DFT results

MoSnSe4 (Cm), atomically thin sheet, 4 monolayers | rVV10 | cleavage energy: 0.5 J m-2